Calculated properties

Crystal  Space group  Case  Method  Remark  Result
IrB  Cmcm, no. 63  (100) face, 4.0 Å thick layer  PBEsol  -  surface energy 2.7 J/m²
V$_7$Rh  I4/mmm, no. 139  (100) face, 8.4 Å thick layer  r2SCAN  -  calculated band gap 0.0 eV
Ni$_3$PdB$_2$  Pm, no. 6  -  RPA@r²SCAN  doubtful: the cell and its end members may not have kept one structure  energy of mixing from Pd2B and Ni2B in the Pnnm structure 46.79 meV/atom
In$_4$Ga$_2$AsSb$_5$  P3m1, no. 156  Sn$_{In}$ (site 2 of 4), site fraction 1/12  r²SCAN+rVV10  doubtful  substitution energy 0.7 eV